Computed values

(130)-oriented Fe4TmSi2 surface (Pnnm, no. 58)
functional: r2SCAN meta-GGA
electron work function: 4.16 eV

RuTa2KTe3 (P2_1/m, no. 11)
functional: r2SCAN meta-GGA
current spin polarisation (positive for majority spin): 0.00 %
minimum plasma frequency over all directions: 0.31 eV
maximum plasma frequency (r2SCAN): 2.60 eV
ρλ figure of merit: 75.7 10⁻¹⁶ Ω m²
best-axis resistivity scaling figure of merit ρ0 × λ: 27.1 10⁻¹⁶ Ω m²
RMS Fermi velocity vF,rms: 3.27 10⁵ m/s

LaOTe (P4/nmm, no. 129), gap: HSE06
functional: r2SCAN, with independent particles
thickness needed to block 193 nm light to OD 3: 68 nm
index of refraction of the film at 193 nm: 1.81
optical constant k of the film at 193 nm: 1.57

Cd3ZnTe4 (P-43m)
functional: Meep, on r2SCAN+rVV10 with the gap of HSE06
extinction ratio of the wire grid at 365 nm: 16.7 dB
WGP transmission T (λ = 365 nm): 73 %

IrPTe (Pbca, no. 61)
functional: HSEsol
calculated bandgap: 1.63 eV

W3Ni2Cs2O12 (P2_13, no. 198), temperature: 300
functional: r2SCAN meta-GGA
remark: without scattering by spins
largest eigenvalue of κ_lat (r2SCAN, phonon BTE, T = 300 K): 0.86 W m-1 K-1
κL (avg., isotopically pure, 300 K, r2SCAN-BTE): 0.86 W m-1 K-1
lattice thermal conductivity κa at room temperature from r2SCAN BTE calculations: 0.86 W m-1 K-1
lattice thermal conductivity along the b axis at room temperature (BTE, r2SCAN): 0.86 W m-1 K-1
lattice thermal conductivity along the c axis at room temperature (BTE, r2SCAN): 0.86 W m-1 K-1

coffinite (uranium orthosilicate)
functional: Boltzmann equation in r2SCAN+U
remark: without scattering by spins
κ_lat along the lowest-conductivity axis (T = 600 K, BTE, r²SCAN+U): 6.56 W m-1 K-1
r2SCAN+U direction-averaged lattice thermal conductivity κL at 600 K: 7.00 W m-1 K-1

ordered In2Al2Sn0.5Si0.5Te4 (P-4, no. 81)
functional: r2SCAN+rVV10
E_f: -0.38 eV per atom

SbAsTe3 (R3m, no. 160)
functional: r2SCAN+rVV10
bulk modulus B0: 32 GPa

zinc-blende GaN (F-43m)
functional: DD-r2SCANH with spin-orbit coupling
DD-r2SCANH minimum direct gap minus fundamental gap: 0.00 eV

Pd4NiO5 (P4_2/m, no. 84)
functional: r2SCAN+U, from the elastic constants
longitudinal sound velocity vl (polycrystalline average): 5.47 km s⁻¹
polycrystalline transverse sound velocity: 2.35 km s⁻¹
Debye temperature θD calculated from elastic constants: 333 K

C14H3F4 (P-6, no. 174)
functional: r2SCAN meta-GGA
633 nm reflectivity contrast between light polarizations: 3 points
mean imaginary relative permittivity ε″ due to interband transitions in the 800–2500 nm range: 0.1
average 700–1350 nm optical absorption per particle volume for a small spherical nanoparticle in water: 28.0 μm² per μm³
average 400–700 nm optical absorption per particle volume for a small spherical nanoparticle in water: 3.1 μm² per μm³

VCu2LiSe4 (P-42m, no. 111), temperature: 300
functional: HSE06 hybrid DFT
lattice thermal conductivity along the c axis at room temperature (BTE, HSE06): 3.13 W m-1 K-1

UMgAsN (P4/nmm)
functional: r2SCAN meta-GGA
remark: the magnetic order is undecided
total magnetic moment per atom: 0.50 μB/atom

Sn2AlRbGe3 (P4_2/mmc, no. 131)
functional: r2SCAN meta-GGA
atomic volume: 29.5 A^3/atom

(110)-oriented SnTh5O12 surface (Pca2_1, no. 29)
functional: r2SCAN meta-GGA
surface energy γ: 1.92 J/m^2